Simulation summary

Compound; Space group; System; Functional; Remark; Result
In₅GaN₆; Pmm2, orthorhombic; +4.5% biaxial strain in (001), no Poisson relaxation; GFN1-xTB (tight binding); -; "strain energy 33.30 meV per atom; mean in-plane stress σ_∥ (positive = tensile) 6.532 GPa"
HfTi₂Nb₂N₅; R3m, rhombohedral; -; LAK; doubtful: it includes the strain energy of another functional's geometry; formation energy -1.5 eV per atom
InBNP; P3m1, trigonal; -; SevenNet-0 (machine-learned potential); without LO-TO splitting; highest-frequency Γ mode without LO–TO splitting 780 cm⁻¹
Cu₃Al₅; Pm, monoclinic; ε_biax = -3.6% in the (001) plane; EAM (force field); -; "strain energy 43.56 meV per atom; mean in-plane stress σ_∥ (positive = tensile) -12.90 GPa"